Calculated properties

orthorhombic Sr3Mo2N6 (space group Imm2), at 600 K by r2SCAN meta-GGA → median group velocity of heat-carrying phonons along the direction of highest thermal conductivity 2.7 km s⁻¹, median lifetime of the phonons responsible for heat conduction along the easiest heat-flow direction 3.1 ps
tetragonal GdZnAsO (space group P4/nmm), at 600 K by r2SCAN meta-GGA → median group velocity of heat-carrying phonons along the direction of lowest thermal conductivity 1.8 km s⁻¹, κ-weighted median phonon lifetime for transport along the least conductive direction 17 ps
rhombohedral CdBr2 (cadmium bromide) (space group R-3m), at 300 K by r2SCAN+rVV10 → median group velocity of heat-carrying phonons along the direction of lowest thermal conductivity 1.0 km s⁻¹, κ-weighted median phonon lifetime for transport along the least conductive direction 31 ps
O3-sodium chromite (space group R-3m), at 300 K by r2SCAN+U → median group velocity of heat-carrying phonons along the direction of highest thermal conductivity 3.2 km s⁻¹, median lifetime of the phonons responsible for heat conduction along the easiest heat-flow direction 5.7 ps
tetragonal Ca2Sc2Si2O (space group I4/mmm), at 600 K by r2SCAN meta-GGA → median group velocity of heat-carrying phonons along the direction of highest thermal conductivity 3.3 km s⁻¹, median lifetime of the phonons responsible for heat conduction along the easiest heat-flow direction 4.2 ps
orthorhombic Sn2SeS (space group Pmn21), at 300 K by r2SCAN+rVV10 → median group velocity of heat-carrying phonons along the direction of lowest thermal conductivity 1.4 km s⁻¹, κ-weighted median phonon lifetime for transport along the least conductive direction 20 ps
monoclinic BaBOF3 (space group P21/c), at 300 K by r2SCAN meta-GGA → median group velocity of heat-carrying phonons along the direction of lowest thermal conductivity 1.7 km s⁻¹, κ-weighted median phonon lifetime for transport along the least conductive direction 5.0 ps
monoclinic Si(SeO3)2 (space group P21/c), at 300 K by r2SCAN meta-GGA → median group velocity of heat-carrying phonons along the direction of highest thermal conductivity 2.6 km s⁻¹, median lifetime of the phonons responsible for heat conduction along the easiest heat-flow direction 15 ps
HgAs2O6 (space group P-31m), at 600 K by r2SCAN meta-GGA → median group velocity of heat-carrying phonons along the direction of highest thermal conductivity 2.3 km s⁻¹, median lifetime of the phonons responsible for heat conduction along the easiest heat-flow direction 1.2 ps
monoclinic In3AsSe3 (space group Cm), at 300 K by r2SCAN+rVV10 → median group velocity of heat-carrying phonons along the direction of highest thermal conductivity 1.2 km s⁻¹, median lifetime of the phonons responsible for heat conduction along the easiest heat-flow direction 13 ps
α-LiAlO2 (space group R-3m), at 600 K by r2SCAN meta-GGA → median group velocity of heat-carrying phonons along the direction of lowest thermal conductivity 3.9 km s⁻¹, κ-weighted median phonon lifetime for transport along the least conductive direction 1.7 ps
Ba6TeS4 (space group Cmcm), at 300 K by r2SCAN+rVV10 → median group velocity of heat-carrying phonons along the direction of highest thermal conductivity 1.2 km s⁻¹, median lifetime of the phonons responsible for heat conduction along the easiest heat-flow direction 16 ps
monoclinic zinc tungstate, at 600 K by r2SCAN meta-GGA → median group velocity of heat-carrying phonons along the direction of lowest thermal conductivity 1.7 km s⁻¹, κ-weighted median phonon lifetime for transport along the least conductive direction 2.3 ps
orthorhombic Ca5In2P6 (space group Pbam), at 300 K by r2SCAN meta-GGA → median group velocity of heat-carrying phonons along the direction of lowest thermal conductivity 2.3 km s⁻¹, κ-weighted median phonon lifetime for transport along the least conductive direction 14 ps
trigonal WMoTeSeS2 (space group P3m1), at 600 K by r2SCAN+rVV10 → median group velocity of heat-carrying phonons along the direction of highest thermal conductivity 2.3 km s⁻¹, median lifetime of the phonons responsible for heat conduction along the easiest heat-flow direction 18 ps
tetragonal CuAs2O4 (copper(II) metaarsenite) (space group P42/mbc), at 300 K by r2SCAN meta-GGA → median group velocity of heat-carrying phonons along the direction of highest thermal conductivity 2.4 km s⁻¹, median lifetime of the phonons responsible for heat conduction along the easiest heat-flow direction 1.2 ps
NiP2S6 (space group C2), at 600 K by r2SCAN+rVV10 → median group velocity of heat-carrying phonons along the direction of highest thermal conductivity 3.0 km s⁻¹, median lifetime of the phonons responsible for heat conduction along the easiest heat-flow direction 8.3 ps
trigonal W3MoSe4S4 (space group P3m1), at 300 K by r2SCAN+rVV10 → median group velocity of heat-carrying phonons along the direction of highest thermal conductivity 2.4 km s⁻¹, median lifetime of the phonons responsible for heat conduction along the easiest heat-flow direction 57 ps
rhombohedral TiSb3S8 (space group R-3m), at 600 K by r2SCAN+rVV10 → median group velocity of heat-carrying phonons along the direction of highest thermal conductivity 2.6 km s⁻¹, median lifetime of the phonons responsible for heat conduction along the easiest heat-flow direction 10 ps
orthorhombic Sr2YMnS5 (space group Cmc21), at 600 K by r2SCAN meta-GGA → median group velocity of heat-carrying phonons along the direction of lowest thermal conductivity 1.9 km s⁻¹, κ-weighted median phonon lifetime for transport along the least conductive direction 5.6 ps
ZrOTe (space group P4/nmm), at 300 K by r2SCAN+rVV10 → median group velocity of heat-carrying phonons along the direction of highest thermal conductivity 2.4 km s⁻¹, median lifetime of the phonons responsible for heat conduction along the easiest heat-flow direction 16 ps
monoclinic MnZrTe3 (space group P21/m), at 300 K by r2SCAN+rVV10 → median group velocity of heat-carrying phonons along the direction of highest thermal conductivity 1.3 km s⁻¹, median lifetime of the phonons responsible for heat conduction along the easiest heat-flow direction 7.4 ps
α-titanium nitride iodide (space group Pmmn), at 600 K by r2SCAN+rVV10 → median group velocity of heat-carrying phonons along the direction of highest thermal conductivity 2.3 km s⁻¹, median lifetime of the phonons responsible for heat conduction along the easiest heat-flow direction 4.0 ps
AgPd2S3 (space group P-3m1), at 600 K by r2SCAN meta-GGA → median group velocity of heat-carrying phonons along the direction of highest thermal conductivity 1.3 km s⁻¹, median lifetime of the phonons responsible for heat conduction along the easiest heat-flow direction 1.8 ps
monoclinic CsCr5S8 (space group C2/m), at 300 K by r2SCAN meta-GGA → median group velocity of heat-carrying phonons along the direction of lowest thermal conductivity 1.8 km s⁻¹, κ-weighted median phonon lifetime for transport along the least conductive direction 28 ps
monoclinic BaBiBO4 (barium bismuth oxyborate) (space group P21/m), at 300 K by r2SCAN meta-GGA → median group velocity of heat-carrying phonons along the direction of highest thermal conductivity 1.7 km s⁻¹, median lifetime of the phonons responsible for heat conduction along the easiest heat-flow direction 6.6 ps
CrOCl (space group Pmmn), at 600 K by r2SCAN+U+rVV10 → median group velocity of heat-carrying phonons along the direction of highest thermal conductivity 3.5 km s⁻¹, median lifetime of the phonons responsible for heat conduction along the easiest heat-flow direction 5.7 ps
Gd2OSeF2 (space group P63/m), at 600 K by r2SCAN meta-GGA → median group velocity of heat-carrying phonons along the direction of highest thermal conductivity 1.7 km s⁻¹, median lifetime of the phonons responsible for heat conduction along the easiest heat-flow direction 3.9 ps
trigonal MnGeTeO6 (space group P312), at 300 K by r2SCAN+U → median group velocity of heat-carrying phonons along the direction of highest thermal conductivity 2.8 km s⁻¹, median lifetime of the phonons responsible for heat conduction along the easiest heat-flow direction 11 ps
orthorhombic Ga3PSe3 (space group Pmn21), at 600 K by r2SCAN meta-GGA → median group velocity of heat-carrying phonons along the direction of highest thermal conductivity 1.6 km s⁻¹, median lifetime of the phonons responsible for heat conduction along the easiest heat-flow direction 10 ps
trigonal GeSiSe3 (space group P-31m), at 600 K by r2SCAN+rVV10 → median group velocity of heat-carrying phonons along the direction of lowest thermal conductivity 1.5 km s⁻¹, κ-weighted median phonon lifetime for transport along the least conductive direction 14 ps
orthorhombic Y2PdO4 (space group Pbca), at 600 K by r2SCAN meta-GGA → median group velocity of heat-carrying phonons along the direction of lowest thermal conductivity 2.5 km s⁻¹, κ-weighted median phonon lifetime for transport along the least conductive direction 3.5 ps